Computed values

A sheet of BiSbTe3 (+0.8% biaxial strain in its plane) was studied in PBE+rVV10L, where its conduction band minimum below the vacuum level equals 4.42 eV. A sheet of ZrSSe was studied in PBEsol (remark: doubtful), where its conduction band minimum below the vacuum level equals 5.19 eV. Within MS2, a sheet of TlGaSSe (remark: doubtful) is found to have a conduction band minimum below the vacuum level of 5.43 eV. Within HSE06@PBE, a sheet of WTe2 is found to have a conduction band minimum below the vacuum level of 3.40 eV. A sheet of SnPtSe4 (+2.4% in-plane biaxial strain) was studied in PBEsol, where its conduction band minimum below the vacuum level equals 4.70 eV. Within PBE0@PBE, a sheet of ordered InSe0.5S0.5 (uniaxially strained in-plane by +4%, normal to a shortest lattice vector) is found to have a conduction band minimum below the vacuum level of 3.95 eV. Within PBEsol+SOC, a sheet of ScGe2SbS5 (+0.5% in-plane biaxial strain) (remark: doubtful) is found to have a conduction band minimum below the vacuum level of 5.73 eV. Within r2SCAN, a sheet of WSeTe (remark: doubtful) is found to have a conduction band minimum below the vacuum level of 3.10 eV. Within PBE, a sheet of Bi4O3Se3 is found to have a conduction band minimum below the vacuum level of 5.06 eV. A sheet of GaSe (+1.5% in-plane biaxial strain) was studied in SCAN, where its conduction band minimum below the vacuum level equals 3.96 eV. Within PBEsol, a sheet of MoSeTe (remark: doubtful) is found to have a conduction band minimum below the vacuum level of 4.15 eV. A sheet of MoSe2 (+1% in-plane biaxial strain) was studied in PBE0@PBE, where its conduction band minimum below the vacuum level equals 3.14 eV. A sheet of WMo3O12 (+1% uniaxial strain in its plane, at right angles to a shortest lattice vector) was studied in r2SCAN (remark: doubtful), where its conduction band minimum below the vacuum level equals 7.99 eV. Within PBE0@PBE, a sheet of Sb2Ge3O9 is found to have a conduction band minimum below the vacuum level of 1.41 eV. A sheet of ordered HfS0.5Se1.5 was studied in r2SCAN, where its conduction band minimum below the vacuum level equals 4.94 eV. A sheet of GeBiSbTe4 (uniaxially strained in-plane by +1%, normal to a shortest lattice vector) was studied in LDA (remark: doubtful), where its conduction band minimum below the vacuum level equals 5.28 eV. Within HSE06@PBE, a sheet of Pt3SeS5 (remark: doubtful) is found to have a conduction band minimum below the vacuum level of 4.42 eV. Within HSE06@PBE, a sheet of ZrPtS2Se2 (+0.75% uniaxial strain in its plane, at right angles to a shortest lattice vector) (remark: doubtful) is found to have a conduction band minimum below the vacuum level of 4.63 eV. A sheet of VReSe4 (on the lattice of VReS4) was studied in PBE, where its conduction band minimum below the vacuum level equals 3.96 eV. A sheet of MoTe2 was studied in PBE, where its conduction band minimum below the vacuum level equals 3.80 eV. Within r2SCAN, a sheet of ordered MoSe0.5Te1.5 (uniaxial strain of +1% parallel to the shortest primitive vector, no Poisson relaxation) (remark: doubtful) is found to have a conduction band minimum below the vacuum level of 4.11 eV. Within HSE06, a sheet of HfSe2 (+2% biaxial strain in its plane) is found to have a conduction band minimum below the vacuum level of 4.70 eV. A sheet of HfZrTiS6 was studied in LDA, where its conduction band minimum below the vacuum level equals 5.79 eV. Within PBE, a sheet of ordered W0.5Mo0.5S2 (ΔL/L0 = +6% along the in-plane direction orthogonal to a shortest lattice vector, other dimensions clamped) is found to have a conduction band minimum below the vacuum level of 4.45 eV.